Computed values

The (111) face of AgCu4Ce in F-43m was studied in PET-MAD, on structures that it relaxed and DFT didn't (remark: on the Cu side of (111), nearest to Ce and Cu), where its MLIP energy of adjacent coadsorbed CH4 fragments (MLIP-relaxed structures) equals 0.71 eV. The (01-12) face of Zn32CuSe32 in R3m was studied in PET-MAD, on structures that it relaxed and DFT didn't (remark: on the first side of (01−12), C next to Cu, H to Cu and Zn), where its MLIP energy of adjacent coadsorbed CH4 fragments (MLIP-relaxed structures) equals 1.03 eV.